crystal; space group; case; theory; result
La(CN₂)F; Cmcm; -; r2SCAN meta-GGA; "shear modulus G 41 GPa; Young's modulus 110 GPa"
LiAl2Te3I; Cm; -; HSE06 hybrid DFT; computed bandgap 2.69 eV
LiEr3In4; P4/mmm; face: (0 0 1); r²SCAN+rVV10; "E_surf of the energetically most favourable (001) termination 0.59 J/m2; work function Φ of the (001) surface (lowest-energy termination) 3.04 eV"
Bi₈Se₃; R-3m; -; r²SCAN+rVV10; bulk modulus 37 GPa
A-site-ordered perovskite TmCu₃Mn₄O₁₂; -; -; r2SCAN meta-GGA; "crystal density 6.82 g cm⁻³; formation energy with respect to competing phases 10 meV/atom; density of states at the Fermi level 0.20 per eV per atom"
gamma′-Fe₃PtN; -; -; r2SCAN meta-GGA; "crystal density 10.99 g cm⁻³; formation energy with respect to competing phases -8 meV/atom; cohesive energy of the solid 5.11 eV/atom; density of states at the Fermi level 0.66 per eV per atom"
KAg₂; P6₃/mmc; -; r2SCAN meta-GGA; formation enthalpy 0.01 eV/atom
Zr₄Si₃Sb₅; P-42m; -; r2SCAN meta-GGA; mean atomic volume 21.3 Å3/atom